We ran rev-vdW-DF2 on the band of the bend of SiH bonded to three Si (4 modes per cell) at the reacting site after the step H* + H* → H2(g) (with one atom from each of two neighbouring top atoms that aren't dimerised (SiH-H and SiH-H); each site atom also has an outer H) on Si(001)(2×1)-H (cell area 2.4 nm²) (remark: not checked against measurements; the product may have lower forms) and found that its infrared band strength per cell for out-of-plane polarisation is 0.5 km/mol.